{"compound": "Ho3SnSe2", "space_group": "No. 12", "system": "no spin", "method": "r2SCAN+rVV10", "heat of formation [eV per atom]": -1.67}
{"compound": "PtAg6", "space_group": "No. 166", "system": "compare: mixture", "method": "PBEsol against the same mixture relaxed again", "ΔE vs. competing-phase mixture (PBEsol) [meV atom⁻¹]": 57}
{"compound": "zincblende cadmium(II) selenide", "experiment": "CdSe (hexagonal, P63mc): formation enthalpy -144.8 kJ/mol (298 K)", "method": "HSE06 hybrid DFT", "heat of formation [eV per atom]": -0.76}
{"compound": "ScRhZn", "space_group": "No. 107", "method": "r2SCAN meta-GGA", "theoretical density [g/cm³]": 7.41, "energy above the lowest-energy combination of other phases [meV atom⁻¹]": 110, "crystal binding energy relative to isolated atoms [eV per atom]": 4.34, "D(E_F) [per eV per atom]": 0.42}
{"compound": "aluminium nitride", "space_group": "No. 225", "system": "Cr dopant on an Al site (Cr(Al))", "method": "r2SCAN, against HSE06's band edges", "depth of the donor charge transition level from the CBM [eV]": 5.41, "energy of the defect's acceptor level (E_VBM = 0) [eV]": 4.36, "distance of the deepest charge transition level from the closer band edge [eV]": 1.70}
{"compound": "Ba4SbAsO", "space_group": "No. 107", "method": "r2SCAN+rVV10", "net magnetic moment μ [Bohr magnetons per atom]": 0.00}
{"compound": "Th3Pd2Si4", "space_group": "No. 12", "method": "r2SCAN meta-GGA", "B_0 [GPa]": 128}
{"compound": "rhombohedral double perovskite Ba2BiTaO6", "method": "r2SCAN+rVV10", "net magnetic moment μ [Bohr magnetons per atom]": 0.00}
{"compound": "Zr2TiC3", "space_group": "No. 164", "method": "DFT (PBEsol)", "theoretical density [g/cm³]": 6.25, "energy above the lowest-energy combination of other phases [meV atom⁻¹]": 52, "D(E_F) [per eV per atom]": 0.15}
{"compound": "Ag2Ga2Te3S", "space_group": "C2", "method": "HSE06 hybrid DFT", "calculated min. direct gap [eV]": 1.44}
{"compound": "lithium strontium orthosilicate(01-12) slab", "space_group": "No. 152", "method": "r2SCAN meta-GGA", "γ_surf [J/m2]": 1.08}
{"compound": "BaGa2As2", "space_group": "No. 14", "method": "HSE06 with spin-orbit coupling", "calculated E_gap [eV]": 1.66}
{"compound": "BaPd5Sn3(010) slab", "space_group": "No. 63", "method": "r2SCAN meta-GGA", "r²SCAN adsorption energy of H [eV]": 0.08}
{"compound": "orthorhombic holmium orthoaluminate(121) slab", "method": "r2SCAN meta-GGA", "remark": "4f levels left out", "ionization potential (IP) [eV]": 6.68}
{"compound": "TiTaC2", "space_group": "R-3m", "method": "r2SCAN meta-GGA", "theoretical density [g/cm³]": 9.86, "energy above the lowest-energy combination of other phases [meV atom⁻¹]": 10, "crystal binding energy relative to isolated atoms [eV per atom]": 7.84, "D(E_F) [per eV per atom]": 0.28}
{"compound": "stannite CZGeS", "space_group": "No. 121", "experiment": "band gap 2.25 eV (stannite, 300 K, direct)", "method": "HSE06 hybrid DFT", "calculated E_gap [eV]": 1.64}